an SnS-type monolayer of SnTe (at +1% biaxial strain, uniform polarization reversal at fixed lattice, s is the path length over all atoms) was studied in r²SCAN+rVV10 (remark: not checked against measurements), where its relative energy at path length s = 0.06 Å (initial state taken as zero) equals 2.5 meV per 4-atom cell, its relative energy at path length s = 0.15 Å (initial state taken as zero) equals 9.7 meV per 4-atom cell, its relative energy at path length s = 0.22 Å (initial state taken as zero) equals 14.6 meV per 4-atom cell, its relative energy at path length s = 0.31 Å (initial state taken as zero) equals 16.5 meV per 4-atom cell and its relative energy at path length s = 0.37 Å (initial state taken as zero) equals 16.5 meV per 4-atom cell.